First-principles data

C3Cr2Y2 in C2/m
functional: HSE06
V/N: 13.1 Å^3/atom